DFT results

crystal & symmetry & system & functional & remark & result \\
\hline
BN & #216 & antimony interstitial migration, path: the lowest for long-range travel, charge +3 & HSE06 & depends on the cell's size; a rival form or path lies close; not checked against measurements & migration volume (positive if pressure raises the barrier) 6.2 Å3; biaxial strain sensitivity of the activation energy for migration, (001) plane, tension positive, signed minimum over orientations -606 meV/%; highest slope of migration energy vs. tensile biaxial strain in the (001) plane among hop orientations 161 meV/%; minimum strain derivative of the migration barrier over orientations, uniaxial stress along [110] (tensile strain positive) -422 meV/%; largest (most positive) strain coefficient of the migration energy among orientations, under uniaxial tension along [110] 109 meV/% \\
wurtzite BeO & #186 & hafnium interstitial migration, path: the lowest for long-range travel within one plane, charge +2 & PBEsol & a rival form or path lies close; not checked against measurements & migration volume (positive if pressure raises the barrier) 3.8 Å3; dE_m/dε for in-plane biaxial strain, (001) plane (ε > 0 in tension) -166 meV/%; minimum strain derivative of the migration barrier over orientations, uniaxial stress along [100] (tensile strain positive) -158 meV/%; largest (most positive) strain coefficient of the migration energy among orientations, under uniaxial tension along [100] 60 meV/% \\
C-type Sc$_{2}$O$_{3}$ & - & vacancy-mediated fluorine diffusion on the oxygen sublattice, path: the lowest for long-range travel, charge +1 & HSE06 & a rival form or path lies close; not checked against measurements & migration volume (positive if pressure raises the barrier) 2.5 Å3; biaxial strain sensitivity of the activation energy for migration, (001) plane, tension positive, signed minimum over orientations -108 meV/%; highest slope of migration energy vs. tensile biaxial strain in the (001) plane among hop orientations 67 meV/%; minimum strain derivative of the migration barrier over orientations, uniaxial stress along [110] (tensile strain positive) -55 meV/%; largest (most positive) strain coefficient of the migration energy among orientations, under uniaxial tension along [110] 41 meV/% \\
cubic TaC & - & vacancy-mediated copper diffusion on the tantalum sublattice, path: the lowest for long-range travel & PBEsol & a rival form or path lies close; not checked against measurements & migration volume (positive if pressure raises the barrier) 7.0 Å3; biaxial strain sensitivity of the activation energy for migration, (001) plane, tension positive, signed minimum over orientations -263 meV/%; highest slope of migration energy vs. tensile biaxial strain in the (001) plane among hop orientations -246 meV/%; minimum strain derivative of the migration barrier over orientations, uniaxial stress along [100] (tensile strain positive) -113 meV/%; largest (most positive) strain coefficient of the migration energy among orientations, under uniaxial tension along [100] -99 meV/% \\